Calculated properties

According to DFT-HSE06, HgS [P3_121] has a computed VBM–CBM gap of 2.86 eV. In experiments on it, the band gap is 2.1 eV (red form).
According to DFT-r2SCAN, LiPN2 [I-42d] has a computed smallest direct gap of 5.24 eV.
According to DFT-r2SCAN, LiScIrP [F-43m] has a bulk modulus B_0 of 143 GPa.
At the DFT-HSE06 level, LiAgCdSnSe4 [Pc] shows a computed VBM–CBM gap of 1.74 eV.